Measurements on Ti (fcc, Fm-3m) find a = 4.116 Å (film, nanostructure, nanocrystalline, ECR plasma sputtered on NaCl, X-ray and electron diffraction). Measurements on Ti (α, hexagonal, P63/mmc) find a density of 4.5 g/cm³. With GGA-PBEsol, we obtain for face-centered cubic Ti a lattice constant a of 4.047 Å, a density of 4.795 g/cm³, a mean distance to the nearest neighbour of 2.862 Å and a mean distance from Ti to its 12 nearest neighbours of 2.862 Å. With r²SCAN, we obtain for FeNi₂ZnN (P4/mmm, no. 123) a lattice constant a of 3.787 Å, a density of 7.874 g/cm³ and a mean distance to the nearest neighbour of 2.031 Å. With HSE, we obtain for Cs₂N₃Br (P4/mbm, no. 127) a lattice constant a of 6.416 Å, a lattice constant c of 8.363 Å, a density of 3.740 g/cm³ and a mean distance to the nearest neighbour of 2.318 Å. With r²SCAN, we obtain for MnPtCu₂ (I4/mmm, no. 139) (+1.5% uniaxial strain along [110]) a lattice constant a of 3.768 Å, a lattice constant c of 7.495 Å, a density of 11.77 g/cm³, a mean distance to the nearest neighbour of 2.645 Å, a shortest distance from Cu to its first shell of neighbours of 2.645 Å and a longest distance from Cu to its first shell of neighbours of 2.684 Å. With r²SCAN, we obtain for Zr₂CoIr₃In₂ (C222, no. 21) (+3% biaxial strain in the (010) plane) a lattice constant a of 6.285 Å, a lattice constant b of 6.848 Å, a lattice constant c of 6.289 Å, a density of 12.86 g/cm³, a mean distance to the nearest neighbour of 2.789 Å and a shortest distance from Ir to its first shell of neighbours of 2.777 Å. With r²SCAN, we obtain for Cu₂CdGeSSe₃ (Cm, no. 8) (at 2 GPa) a lattice constant a of 7.986 Å, a lattice constant b of 8.009 Å, a lattice constant c of 6.691 Å, a density of 5.585 g/cm³, a mean distance to the nearest neighbour of 2.335 Å and a shortest distance from S to its first shell of neighbours of 2.245 Å. Calculations on Cd₅SSeTe₃ (Cm, no. 8) with r²SCAN yield a lattice constant a of 23.35 Å, a lattice constant b of 4.481 Å, a lattice constant c of 6.294 Å, a density of 5.530 g/cm³, a mean distance to the nearest neighbour of 2.688 Å and a β of the conventional cell of 105.6 °. Measurements on unstrained PbS (cubic, Fm-3m) find a = 5.94 Å. Measurements on unstrained PbS (galena, Fm-3m) find a density of 7.58 g/cm³. Calculations on rock-salt PbS (+2% biaxial strain in the (111) plane) with GGA-PBEsol yield a lattice constant a of 5.937 Å, a density of 7.603 g/cm³, a mean distance to the nearest neighbour of 2.969 Å, a shortest distance from S to its first shell of neighbours of 2.969 Å, a longest distance from S to its first shell of neighbours of 2.969 Å and a strain normal to the (111) plane of -2.318 %.